{"formula": "hydroxylated monoclinic HfO2 (-111) facet with 2.3 terminal OH and 2.3 μ-OH groups per nm²", "case": "surface Hf atom (bonded to 5 O; 1.6 Å below the adsorbate-free surface's top heavy atom) beside the adsorbed product of the step O-H* + (O)2Hf(NEtMe)2* → (O)3Hf(NEtMe)* + HNEtMe (earlier: Hf(NEtMe)4 binds at O-H and loses NEtMe as HNEtMe, then the grafted group loses NEtMe as HNEtMe to another O-H), adsorbed at a surface density of 0.76 × 10¹⁴ per cm²", "xc": "HSE06 ΔSCF on r2SCAN+rVV10 geometries", "remark": "its lab check passed, but had no case like this; the product may have lower forms; less sure for a transition metal in a compound", "core-level Hf 4f7/2 binding-energy shift (relative to the substrate's own line) [eV]": 0.05}
{"formula": "(10-10)-oriented β-Si3N4 with surface concentrations of 4.5 × 10¹⁴ NH2/cm² and 4.5 × 10¹⁴ NH/cm²", "case": "Hf atom (bonded to 4 Cl, and to 2 N of the surface) of intact adsorbed HfCl4, adsorbed at a surface density of 0.76 × 10¹⁴ per cm²", "xc": "PBEsol ΔSCF on r2SCAN+rVV10 geometries", "remark": "not checked against measurements; less sure for a transition metal in a compound", "core-level Hf 4f7/2 binding-energy shift (relative to Hf bonded to 4 Cl in gaseous HfCl4) [eV]": -3.20}
{"formula": "bare α-Al2O3(0001)", "case": "Hf atom (in C9H24HfN3; bonded to 3 N, and to 3 O of the surface) of the adsorbed product of the step Hf(NEtMe)4 → Hf(NEtMe)3* + NEtMe*, coverage 0.73 per nm²", "xc": "r2SCAN ΔSCF on r2SCAN+rVV10 geometries", "remark": "not checked against measurements; the product may have lower forms; less sure, as electrons probably drifted into a level that the hole pulls down; less sure for a transition metal in a compound", "core-level Hf 4f7/2 binding-energy shift (relative to Hf bonded to 4 N in gaseous Hf(NEtMe)4) [eV]": 1.52, "final-state (screening) part of the Hf 4f7/2 shift (relative to Hf bonded to 4 N in gaseous Hf(NEtMe)4) [eV]": -0.70}
{"formula": "hydroxylated bixbyite Y2O3(111) surface with 3.1 bridging OH groups per nm²", "case": "Hf atom (in Cl3Hf; bonded to 3 Cl, and to 2 O of the surface) of the adsorbed product of the step O-H* + HfCl4 → O-HfCl3* + HCl, adsorbed at a surface density of 0.52 × 10¹⁴ per cm²", "xc": "HSE06 ΔSCF on r2SCAN+rVV10 geometries", "remark": "not checked against measurements; the product may have lower forms; less sure for a transition metal in a compound", "core-level Hf 4f7/2 binding-energy shift (relative to Hf bonded to 4 Cl in gaseous HfCl4) [eV]": -3.94}
{"formula": "dehydrated amorphous SiO2 surface exposing strained silicon atoms and bearing 1.4 free OH groups per square nanometer", "case": "Hf atom (in Cl3Hf; bonded to 3 Cl, and to O of the surface) of reacted HfCl4 (split into Cl3Hf (on O) and Cl (on Si)), adsorbed at a surface density of 0.69 × 10¹⁴ per cm²", "xc": "HSE06 ΔSCF on r2SCAN+rVV10 geometries", "remark": "not checked against measurements; one small patch, and a learned potential made the glass; the surface is metastable, as it has a lower form; other products may be lower; less sure for a transition metal in a compound", "core-level Hf 4f7/2 binding-energy shift (relative to Hf bonded to 4 Cl in gaseous HfCl4) [eV]": -0.87}
{"formula": "TiN(111) with a complete O monolayer at the would-be N positions and 1/3 ML of H bound to O", "case": "Hf atom (in C6H18HfN3; bonded to 3 N, and to O of the surface) of the adsorbed product of the step O-H* + Hf(NMe2)4 → O-Hf(NMe2)3* + HNMe2, adsorbed at a surface density of 1.08 × 10¹⁴ per cm²", "xc": "r2SCAN ΔSCF on r2SCAN+rVV10 geometries", "remark": "not checked against measurements; an idealized termination; the product may have lower forms; the hole is probably overscreened in this small cell; less sure for a transition metal in a compound", "core-level Hf 4f7/2 binding-energy shift (relative to Hf bonded to 4 N in gaseous Hf(NMe2)4, after adding the adsorbate-free surface's work function) [eV]": -0.65, "final-state (screening) part of the Hf 4f7/2 shift (relative to Hf bonded to 4 N in gaseous Hf(NMe2)4, after adding the adsorbate-free surface's work function) [eV]": -1.37}
{"formula": "F–Si(100)(2×1) with one Si–F bond per dimer atom", "case": "Hf atom (in Cl3Hf; bonded to 3 Cl, and to 3 F of the surface) of reacted HfCl4 (split into Cl3FHf (with F from the slab, on F) and Cl (on Si)), adsorbed at a surface density of 0.85 × 10¹⁴ per cm²", "xc": "r2SCAN ΔSCF on r2SCAN+rVV10 geometries", "remark": "not checked against measurements; other products may be lower; less sure for a transition metal in a compound", "core-level Hf 4f7/2 binding-energy shift (relative to Hf bonded to 4 Cl in gaseous HfCl4) [eV]": -0.86, "initial-state part of the Hf 4f7/2 shift (relative to Hf bonded to 4 Cl in gaseous HfCl4) [eV]": 0.18, "final-state (screening) part of the Hf 4f7/2 shift (relative to Hf bonded to 4 Cl in gaseous HfCl4) [eV]": -1.04}
{"formula": "(2×2)-O/Ru(0001) (0.25 ML, hcp hollow)", "case": "Hf atom (bonded to 4 N, and to O of the surface) of intact adsorbed Hf(NMe2)4, adsorbed at a surface density of 0.99 × 10¹⁴ per cm²", "xc": "RPBE ΔSCF on r2SCAN+rVV10 geometries", "remark": "not checked against measurements; less sure for a transition metal in a compound", "core-level Hf 4f7/2 binding-energy shift (relative to Hf bonded to 4 N in gaseous Hf(NMe2)4, after adding the adsorbate-free surface's work function) [eV]": 0.21}
{"formula": "(0001) surface of 4H-SiC with every top-layer Si atom terminated by a single OH", "case": "Hf atom (bonded to 4 O, and to 3 O of the surface) of intact adsorbed Hf(OMe)4, adsorbed at a surface density of 1.02 × 10¹⁴ per cm²", "xc": "r2SCAN ΔSCF on r2SCAN+rVV10 geometries", "remark": "not checked against measurements; an idealized termination; less sure for a transition metal in a compound", "core-level Hf 4f7/2 binding-energy shift (relative to Hf bonded to 4 O in gaseous Hf(OMe)4) [eV]": -0.56, "initial-state part of the Hf 4f7/2 shift (relative to Hf bonded to 4 O in gaseous Hf(OMe)4) [eV]": 0.67, "final-state (screening) part of the Hf 4f7/2 shift (relative to Hf bonded to 4 O in gaseous Hf(OMe)4) [eV]": -1.23}
{"formula": "AlN(0001) surface with 3/4 of the topmost Al atoms terminated by OH and the remaining 1/4 by H2O", "case": "Hf atom (bonded to 4 Cl, and to 3 O of the surface) of intact adsorbed HfCl4, adsorbed at a surface density of 1.00 × 10¹⁴ per cm²", "xc": "HSE06 ΔSCF on r2SCAN+rVV10 geometries", "remark": "not checked against measurements; the slab has an unscreened polarization field; the surface is metastable, as it has a lower form; at best metastable, as a reacted form is lower; a bond of the surface opens; less sure for a transition metal in a compound", "core-level Hf 4f7/2 binding-energy shift (relative to Hf bonded to 4 Cl in gaseous HfCl4) [eV]": -2.40}
{"formula": "bare amorphous InGaZnO4", "case": "Hf atom (bonded to 4 Cl, and to 2 O of the surface) of intact adsorbed HfCl4, coverage 0.86 per nm²", "xc": "HSE06 ΔSCF on r2SCAN+rVV10 geometries", "remark": "not checked against measurements; one small patch, and a learned potential made the glass; less sure for a transition metal in a compound", "core-level Hf 4f7/2 binding-energy shift (relative to Hf bonded to 4 Cl in gaseous HfCl4) [eV]": -1.06}
{"formula": "hydroxylated bixbyite In2O3(111), with 3.4 bridging OH per nm²", "case": "Hf atom (in C9H24HfN3; bonded to 3 N, and to 2 O of the surface) of the adsorbed product of the step O-H* + Hf(NEtMe)4 → O-Hf(NEtMe)3* + HNEtMe, coverage 0.56 per nm²", "xc": "HSE06 ΔSCF on r2SCAN+rVV10 geometries", "remark": "not checked against measurements; the product may have lower forms; less sure for a transition metal in a compound", "core-level Hf 4f7/2 binding-energy shift (relative to Hf bonded to 4 N in gaseous Hf(NEtMe)4) [eV]": -0.82}
{"formula": "pristine Al(111)", "case": "Hf atom (bonded to 4 N, and to 2 Al of the surface) of intact adsorbed Hf(NMe2)4, adsorbed at a surface density of 0.91 × 10¹⁴ per cm²", "xc": "RPBE ΔSCF on r2SCAN+rVV10 geometries", "remark": "not checked against measurements; less sure for a transition metal in a compound", "core-level Hf 4f7/2 binding-energy shift (relative to Hf bonded to 4 N in gaseous Hf(NMe2)4, after adding the adsorbate-free surface's work function) [eV]": -0.37}